Computed values

1. orthorhombic ordered In₀.₆Al₀.₄As₀.₄Sb₀.₆ (Imm2), -3% strain applied along the [001] axis: DFT (PBE) (remark: doubtful: the gap is so narrow that the bands may be crossed or inverted) calculated minimum direct band gap 0.070 eV
2. orthorhombic ordered Sn₀.₂₅Ge₀.₂₅Si₀.₅O₂ (Pmmm): TASK calculated minimum direct band gap 3.765 eV
3. monoclinic PtZrS₄ (P2/m), uniaxial [010] strain of -4.5%, laterally clamped: PBE0@PBE calculated minimum direct band gap 2.183 eV
4. In3GaS4 (I-42m): DFT (PBE) calculated minimum direct band gap 0.288 eV